Calculated properties

Within PBEsol ΔSCF on r2SCAN+rVV10 geometries, a C atom (bonded to O and Co; one of 2 alike) of intact adsorbed CoCp(CO)2 on am-Al<sub>2</sub>O<sub>3</sub> with a surface OH concentration of 7.2 per nm² (coverage 0.90 per nm²) (remark: not checked against measurements; one small patch, and a learned potential made the glass; the surface is metastable, as it has a lower form) is found to have a core-level C 1s binding-energy shift (relative to C bonded to O and Co in gaseous CoCp(CO)2) of 0.03 eV. A C atom (in CH4Cl2HfN; bonded to 3 H and N) of the adsorbed product of the step O-HfCl3* + MeNH2 → O-HfCl2(NHMe)* + HCl (earlier: HfCl4 binds at O-H and loses Cl as HCl) on α-cristobalite SiO2(101) with 4.9 single silanols per nm² (coverage 0.61 per nm²) was studied in PBEsol ΔSCF on r2SCAN+rVV10 geometries (remark: not checked against measurements; the product may have lower forms), where its core-level C 1s binding-energy shift (relative to C bonded to 3 H and N in gaseous MeNH2) equals -0.57 eV. A C atom (bonded to 3 H and C, and to W of the surface; one of 2 alike) of intact adsorbed acetylacetone (enol) on bare W(110) surface (coverage 0.88 per nm²) was studied in r2SCAN ΔSCF on r2SCAN+rVV10 geometries (remark: not checked against measurements), where its core-level C 1s binding-energy shift (relative to C bonded to 3 H and C in gaseous Hacac, 1.50 Å from its heavy neighbour, after adding the adsorbate-free surface's work function) equals -1.00 eV, its initial-state part of the C 1s shift (relative to C bonded to 3 H and C in gaseous Hacac, 1.50 Å from its heavy neighbour, after adding the adsorbate-free surface's work function) equals 1.81 eV and its final-state (screening) part of the C 1s shift (relative to C bonded to 3 H and C in gaseous Hacac, 1.50 Å from its heavy neighbour, after adding the adsorbate-free surface's work function) equals -2.81 eV. A C atom (bonded to 3 H and C; 4.5 Å above the adsorbate-free surface's top heavy atom) of intact adsorbed acetylacetone (enol) on (0001) face of ruthenium with 25% of its hcp hollows filled by oxygen in a 2×2 superstructure (coverage 0.99 per nm²) was studied in PBEsol ΔSCF on r2SCAN+rVV10 geometries (remark: not checked against measurements; the hole is probably overscreened in this small cell; a charge-transfer final state, so the main line may lie higher), where its core-level C 1s binding-energy shift (relative to C bonded to 3 H and C in gaseous Hacac, 1.49 Å from its heavy neighbour, after adding the adsorbate-free surface's work function) equals -0.01 eV. Within RPBE ΔSCF on r2SCAN+rVV10 geometries, a C atom (bonded to 2 H, C and S) of intact adsorbed EtSH on bare Mo(110) surface (coverage 0.89 per nm²) (remark: not checked against measurements; at best metastable, as a reacted form is lower) is found to have a core-level C 1s binding-energy shift (relative to C bonded to 2 H, C and S in gaseous EtSH, after adding the adsorbate-free surface's work function) of -1.88 eV. Within r2SCAN ΔSCF on r2SCAN+rVV10 geometries, a C atom (bonded to 3 H and C) of intact adsorbed EtI on am-HfO<sub>2</sub> with a surface OH concentration of 6.7 per nm² (coverage 0.84 per nm²) (remark: not checked against measurements; one small patch, and a learned potential made the glass) is found to have a core-level C 1s binding-energy shift (relative to C bonded to 3 H and C in gaseous EtI) of -1.20 eV, an initial-state part of the C 1s shift (relative to C bonded to 3 H and C in gaseous EtI) of -0.11 eV and a final-state (screening) part of the C 1s shift (relative to C bonded to 3 H and C in gaseous EtI) of -1.09 eV. Within RPBE ΔSCF on r2SCAN+rVV10 geometries, a C atom (in CH3In; bonded to 3 H and In) of reacted InMe3 (split into CH3In (on Ni and Si) and 2 × CH3 (on Si)) on bare NiSi (010) substrate (Pnma axes, b < a, c) (coverage 0.89 per nm²) (remark: not checked against measurements; the thin slab distorts; the surface is metastable, as it has a lower form; other products may be lower) is found to have a C 1s core-level shift relative to C bonded to 3 H and In in gas-phase InMe3, with the work function of the adsorbate-free surface added of -1.10 eV. Within HSE06 ΔSCF on r2SCAN+rVV10 geometries, a C atom (bonded to 3 H and C) of intact adsorbed BuNH2 on amorphous Si<sub>3</sub>N<sub>4</sub> slab terminated by NH<sub>2</sub> (4.3 nm⁻²) and NH (4.3 nm⁻²) (coverage 0.86 per nm²) (remark: not checked against measurements; one small patch, and a learned potential made the glass; the surface is metastable, as it has a lower form; a bond of the surface opens) is found to have a core-level C 1s binding-energy shift (relative to C bonded to 3 H and C in gaseous BuNH2) of -0.45 eV. Within RPBE ΔSCF on r2SCAN+rVV10 geometries, a C atom (bonded to 2 H and C, and to Ir of the surface) of intact adsorbed AlEt3 on bare Ir(111) (coverage 0.98 per nm²) (remark: not checked against measurements; partly dissociated, with a bond stretched by over 18%) is found to have a core-level C 1s binding-energy shift (relative to C bonded to 2 H, C and Al in gaseous AlEt3, after adding the adsorbate-free surface's work function) of -0.01 eV. Within r2SCAN ΔSCF on r2SCAN+rVV10 geometries, a C atom (bonded to 3 H and C) of intact adsorbed Si(nPr)Cl3 on clean TiN(100) (coverage 0.86 per nm²) (remark: not checked against measurements; at best metastable, as a reacted form is lower; a bond of the surface opens; the hole is probably overscreened in this small cell) is found to have a core-level C 1s binding-energy shift (relative to C bonded to 3 H and C in gaseous Si(nPr)Cl3, after adding the adsorbate-free surface's work function) of -2.04 eV and a final-state (screening) part of the C 1s shift (relative to C bonded to 3 H and C in gaseous Si(nPr)Cl3, after adding the adsorbate-free surface's work function) of -1.54 eV. A C atom (bonded to 3 H and N; one of 8 alike) of intact adsorbed Ti(NMe2)4 on am-InGaZnO<sub>4</sub> with a surface OH concentration of 6.9 per nm² (coverage 0.86 per nm²) was studied in r2SCAN ΔSCF on r2SCAN+rVV10 geometries (remark: not checked against measurements; one small patch, and a learned potential made the glass; the surface is metastable, as it has a lower form), where its C 1s binding energy shift relative to C bonded to 3 H and N in gas-phase TDMAT equals -0.33 eV, its initial-state part of the C 1s shift (relative to C bonded to 3 H and N in gaseous Ti(NMe2)4) equals 0.51 eV and its final-state (screening) part of the C 1s shift (relative to C bonded to 3 H and N in gaseous Ti(NMe2)4) equals -0.84 eV. Within HSE06 ΔSCF on r2SCAN+rVV10 geometries, a C atom (in C6H16HfN2; bonded to 3 H and C; one of 2 alike) of the adsorbed product of the step O-H* + O-Hf(NEtMe)3* → (O)2Hf(NEtMe)2* + HNEtMe (earlier: Hf(NEtMe)4 binds at O-H and loses NEtMe as HNEtMe) on OH- and H-passivated Si(100)-2×1 (one of each per dimer, OH lining one side of the row and H the other) (coverage 0.85 per nm²) (remark: not checked against measurements; the product may have lower forms) is found to have a C 1s core-level shift (CLS) relative to the C atom with 3 H and one C as nearest neighbors in the free Hf(NEtMe)4 molecule of -0.69 eV. A C atom (in C7H11HfN; bonded to 3 H and N; one of 2 alike) of the adsorbed product of the step O-H* + O-Hf(C5H5)(NMe2)2* → (O)2Hf(C5H5)(NMe2)* + HNMe2 (earlier: HfCp(NMe2)3 binds at O-H and loses NMe2 as HNMe2) on hydroxylated monoclinic ZrO<sub>2</sub>(-111) surface (4.5 bridging OH/nm²) (coverage 0.75 per nm²) was studied in PBEsol ΔSCF on r2SCAN+rVV10 geometries (remark: not checked against measurements; the product may have lower forms), where its C 1s core-level shift relative to C bonded to 3 H and one N in gas-phase CpHf(NMe2)3 equals -0.56 eV. Within r2SCAN ΔSCF on r2SCAN+rVV10 geometries, a C atom (in C3H9Si; bonded to 3 H and Si; C-Si 1.89 Å; one of 2 alike) of reacted SiMe3(NHSiMe3) (split into C3H10NSi (on Ta) and C3H9Si (on Ta)) on clean cubic TaN(100) in a distorted geometry (coverage 0.65 per nm²) (remark: not checked against measurements; the thin slab distorts; the surface is metastable, as it has a lower form; the slab is probably too thin, so it may be 0.4 eV off; other products may be lower) is found to have a core-level C 1s binding-energy shift (relative to C bonded to 3 H and Si in gaseous SiMe3(NHSiMe3), after adding the adsorbate-free surface's work function) of -1.88 eV, an initial-state part of the C 1s shift (relative to C bonded to 3 H and Si in gaseous SiMe3(NHSiMe3), after adding the adsorbate-free surface's work function) of -0.03 eV and a final-state (screening) part of the C 1s shift (relative to C bonded to 3 H and Si in gaseous SiMe3(NHSiMe3), after adding the adsorbate-free surface's work function) of -1.85 eV. A C atom (bonded to 3 H and C) of intact adsorbed EtCOOH on clean RuAl(110) (coverage 1.00 per nm²) was studied in RPBE ΔSCF on r2SCAN+rVV10 geometries (remark: not checked against measurements), where its ΔBE (C 1s, adsorbate-free surface WF added) vs. C bonded to 3 H and C in EtCOOH gas equals -1.64 eV. A C atom (in C2H3O; bonded to O and C, and to 3 Ta of the surface) of reacted acetic acid (split into C2H3O (on Ta) and OH (on Ta)) on bare Ta(110) (coverage 0.81 per nm²) was studied in r2SCAN ΔSCF on r2SCAN+rVV10 geometries (remark: not checked against measurements; other products may be lower), where its C 1s CLS (reference: C bonded to 2 O and C in AcOH gas, adsorbate-free surface WF added) equals -5.74 eV, its initial-state term of ΔE<sub>B</sub>(C 1s) relative to C bonded to 2 O and C in gaseous AcOH (adsorbate-free work function φ added to the surface E<sub>B</sub>) equals -0.98 eV and its core-hole screening contribution to the C 1s XPS shift from C coordinated to 2 O and C in AcOH vapor with the pre-adsorption surface work function added equals -4.76 eV. Within r2SCAN ΔSCF on r2SCAN+rVV10 geometries, a C atom (in CO; bonded to O, and to 3 Rh of the surface; one of 2 alike) of reacted Mo(CO)6 (split into C4MoO4 (on Rh) and 2 × CO (on Rh)) on bare Rh(111) surface (coverage 1.01 per nm²) (remark: not checked against measurements; other products may be lower) is found to have a C 1s core-level shift (work function of the adsorbate-free surface added) with respect to C bound to O and Mo in gaseous molybdenum hexacarbonyl of -3.04 eV, an initial-state part of the C 1s shift (relative to C bonded to O and Mo in gaseous hexacarbonylmolybdenum, after adding the adsorbate-free surface's work function) of -0.25 eV and a final-state (screening) part of the C 1s shift (relative to C bonded to O and Mo in gaseous hexacarbonylmolybdenum, after adding the adsorbate-free surface's work function) of -2.79 eV.